Calculated properties

* thermal (plasma-free) ALD of Ru on Ru(10-15), Ru(dmbd)(CO)3 + H2 chemistry, doses: 10 Pa for 2 s then 100 Pa for 10 s, with 5 s purges, dmbd: 2,3-dimethylbutadiene: a mean-field microkinetic model on RPBE//rev-vdW-DF2 (worse than guessing on published processes) (remark: this model missed its lab check; every site acts as a step edge in the model; the precursor already loosens a ligand as it lands; the model has no sink for the precursor's carbon, so any that stays limits growth; self-limited growth, with solid C favoured) net Ru growth per cycle (200 °C) 0.22 atoms/nm², net Ru growth per cycle (300 °C) 0.21 atoms/nm²